Calculated properties

LDA predicts that a bilayer of MoSSe (S-Mo-Se from the bottom) on MoSSe (Se-Mo-S from the bottom) midway between AbA BcB and AbA CaC stacking (stacking listed bottom to top, anions in uppercase, under an out-of-plane electric field D/ε0, positive pointing up, fixed atomic positions) (remark: not checked against measurements) has a relative energy with respect to AbA BcB stacking at a field of -2 V/nm of 22.22 meV per unit cell, a relative energy with respect to AbA BcB stacking at a field of -1 V/nm of 21.76 meV per unit cell, a relative energy with respect to AbA BcB stacking at a field of -0.4 V/nm of 21.48 meV per unit cell, a relative energy with respect to AbA BcB stacking at a field of 0 V/nm of 21.28 meV per unit cell, a relative energy with respect to AbA BcB stacking at a field of 0.4 V/nm of 21.09 meV per unit cell and a relative energy with respect to AbA BcB stacking at a field of 1 V/nm of 20.78 meV per unit cell.